* BiTe (bismuth telluride) (P4/mmm, #123): optB86b-vdW (remark: doubtful: it includes the strain energy of another functional's geometry) energy difference ΔE vs. the rock salt (B1) structure 2.77 meV/atom
* orthorhombic GeS (Pnma): LDA (remark: doubtful: it relaxed to a cell whose proportions differ from the given one's by over 8%) energy difference ΔE vs. the rock salt (B1) structure -13.93 meV/atom